First-principles data

The (111) face of L21 InAg2Tb (a half-occupied layer of In termination above Ag) was studied in DFT-r2SCAN, where its surface energy equals 1.28 J/m².
Within DFT-r2SCAN, the (100) face of monoclinic Ga2Ca3P4 (C2/c) (a half-occupied layer of Ca termination above P) is found to have an outer atoms move out from slab middle (Ca) of -0.28 Å.
The (100) face of monoclinic Ba2AgP2O8 (C2/m) (a half-occupied layer of Ag termination above O) was studied in DFT-r2SCAN, where its outer atoms move out from slab middle (Ag) equals -0.68 Å.
Within r2SCAN+rVV10 with HSE06 band edges, S on the P site in ZB InP (remark: further charges may be stable) is found to have a transition level above valence band (+1/0) of 1.41 eV and a transition level below conduction band (+1/0) of 0.01 eV. In the lab, InP (F-43m) shows a defect level below the conduction band of 7 meV (for S, donor).
F on the S site in monoclinic BiBaBS4 (C2/m) (site 8j at 0.14 0.25 0.57, in the growth that favours it most) was studied in r2SCAN with HSE06 band edges, where its formation energy with Fermi level at valence band top (charge +1) equals -1.29 eV and its formation energy with Fermi level at valence band top (charge -1) equals 3.54 eV.
Within r2SCAN+rVV10 with HSE06 band edges, a Sc-on-Sb antisite in orthorhombic ScCuSb2S5 (Cmc21) (site 4a at 0 0.35 0.78, in the growth that favours it most) is found to have a formation energy with Fermi level at valence band top (charge +2) of 1.33 eV, a formation energy with Fermi level at valence band top (charge 0) of 0.66 eV, a formation energy with Fermi level at valence band top (charge -1) of 2.32 eV and a formation energy with Fermi level at valence band top (charge -2) of 3.77 eV.
Within r2SCAN+U+rVV10, the (111) face of triclinic AuCoF6 (P-1) (F (out of CoAuF2) termination above a half-occupied layer of F, a half-occupied layer of F, CoAuF (out of CoAuF2) and 2 F) is found to have a surface energy of 0.41 J/m².
Within r2SCAN with HSE06 band edges, Cl on O's site in CaGa2O4 (Pna21) (site 4a at 0.09 0.13 0.52, in the growth that favours it most) (remark: further charges may be stable) is found to have a formation energy with Fermi level at valence band top (charge +1) of -1.99 eV and a formation energy with Fermi level at valence band top (charge -1) of 7.07 eV.
The (201) face of α-As2Te3 (Te termination above Te and As) was studied in r2SCAN+rVV10, where its outer atoms move out from slab middle (Te) equals -0.02 Å.
Within DFT-r2SCAN, the (310) surface of ScIn(PO4)2 (I-4m2) (ending in O (out of InPO2) over O, O, ScP and O and, on the other side, ending in O over O, InPO (out of InPO2) and O) is found to have a mean surface energy of 0.86 J/m², a filled surface states above valence top of 0.36 eV, an empty surface states below conduction bottom of 0.48 eV and a mean tensile surface stress averaged over directions of 2.2 N/m.
The (100) surface of Dy2MgGe2 (P4/mbm) (ending in half a plane of Mg over Ge) was studied in DFT-r2SCAN, where its tensile surface stress averaged over directions equals 0.7 N/m.
Within RPA+ on r2SCAN's orbitals, O vacancy hopping in rhombohedral TaLiO3 (doubly positive) (remark: not checked against measurements) is found to have a migration barrier (one hop, over the third shortest distance, 2.83 Å) of 1.00 eV.
A chemically disordered alloy of Sr4Hf2.714Ti0.286O10 (I4/mmm) was studied in DFT-r2SCAN, where its volume equals 14.2 Å³ per atom.
The (33-1) face of monoclinic CdHg2S3 (Cc) (CdHg2S3 termination above CdHg2S3, from the bulk band edges) was studied in DFT-HSE06, where its ionization energy equals 6.30 eV.
The (33-1) face of monoclinic Zn2MgSe3 (Cc) (Zn2MgSe3 termination above Zn2MgSe3, from the bulk band edges) was studied in DFT-r2SCAN, where its electron affinity equals 3.86 eV.
A Se vacancy in monoclinic Mg3Se2S (Cc) (site 4a at 0.38 0.08 0.13) was studied in DD-RSH-CAM (remark: further charges may be stable), where its transition level above valence band (+2/0) equals 2.81 eV, its transition level below conduction band (+2/0) equals 2.00 eV, its transition level above valence band (0/-1) equals 4.52 eV and its transition level below conduction band (0/-1) equals 0.28 eV.
Na vacancy in KNaTe (Pnma) (in the growth that favours it most) was studied in r2SCAN+rVV10 with HSE06 band edges (remark: further charges may be stable), where its formation energy with Fermi level in mid gap equals 0.14 eV.
Within DFT-r2SCAN, the (0001) face of rhombohedral IrZnF6 (R-3) (3 F termination above Ir and, on the other side, Zn termination above 3 F) is found to have a mean surface energy of 0.66 J/m² and a mean tensile surface stress averaged over directions of -1.6 N/m.
Within DFT-HSE06, a random alloy of GaRhO3 (R-3c) is found to have a calculated band gap of 3.15 eV.
The (011) face of triclinic C24H32CuN4O6 (P-1) (2 H (out of C2H3) termination above O, H (out of 3 H), 2 H (out of 3 H), 2 H, C, N, C2H (out of C2H3) and 2 C) was studied in r2SCAN+rVV10, where its filled surface states above valence top equals 0.13 eV and its tensile surface stress averaged over directions equals 0.1 N/m.
Within r2SCAN with HSE06 band edges, Li on the Mg site in calcite-type MgCO3 (remark: further charges may be stable) is found to have a unpaired electrons (charge 0) of 1 and a unpaired electrons (charge -1) of 0.00.
Within r2SCAN with HSE06 band edges, a Ge-on-Ti antisite in monoclinic TiGeO4 (P21/c) (remark: Its formation energy is below zero at every Fermi level, so either the crystal takes up this defect in bulk, or a competing phase that would limit it isn't listed) is found to have a unpaired electrons (charge +1) of 1 and a unpaired electrons (charge 0) of 0.00.
The (100) surface of ScRh3 (Pm-3m) (ending in ScRh over 2 Rh) was studied in DFT-r2SCAN, where its work function equals 4.34 eV.
Cl on the O site in monoclinic Bi2Se3O9 (P21/c) (site 4e at 0.06 0.05 0.43) was studied in r2SCAN with HSE06 band edges, where its zero phonon line (hole capture at charge 0) equals 2.53 eV, its relaxation energy (hole capture at charge 0) equals 1.28 eV, its mean phonon energy (hole capture at charge 0) equals 41 meV, its classical barrier to nonradiative capture (hole capture at charge 0) equals 0.30 eV, its emission peak if radiative (hole capture at charge 0) equals 1.25 eV and its emission width at 300 K (hole capture at charge 0) equals 0.66 eV.